First-principles data

According to DFT (r2SCAN), a (311)-oriented cubic Laves phase HoIr2 surface (top layer Ho, then 3 Ir) has a WF of 3.9 eV.
At the DFT (r2SCAN) level, a (111)-oriented antiperovskite Co3CuN surface (top layer a half layer of N, then Co3Cu) shows a WF of 5.3 eV.
According to DFT (r2SCAN), the (001) surface of Sr2MgGa7 (space group P-4m2) (ending in Ga over MgGa) has a WF of 4.3 eV.
According to DFT (r2SCAN), the (101) face of SrPdPt intermetallic (space group Imma, #74) (top layer a half layer of Pt, then Sr) has a WF of 2.6 eV.